DFT results

tetragonal MgLaIrSi2 in I-4m2 by DFT-PBEsol => elastic constant C33 215.0 GPa, elastic constant C44 88.29 GPa, Poisson's ratio (Hill average) 0.261, longitudinal speed of sound in a polycrystal 5.351 km/s, transverse speed of sound in a polycrystal 3.043 km/s, elastic Debye temperature 382.4 K
hexagonal Hf3Zr3MnSn2 in P-62m by DFT-PBEsol => elastic constant C33 132.8 GPa, elastic constant C44 75.00 GPa, Poisson's ratio (Hill average) 0.345